DFT results

compound, symmetry, functional, net spin moment [μB per atom]
orthorhombic BaSrV2O6, No. 36, r2SCAN+U, 0.20